{"formula": "orthorhombic BaLaSn3", "sg": "Cmcm, no. 63", "xc": "DFT-r2SCAN", "worst-axis resistivity scaling figure of merit ρ0 × λ [×10⁻¹⁶ Ω m²]": 89.2}